DFT results

We ran DFT-PBE on trigonal TaV₂HfN₄ (space group P3m1) and found that its DOS near E_F (about ±0.4 eV) is 0.406 states/eV per atom.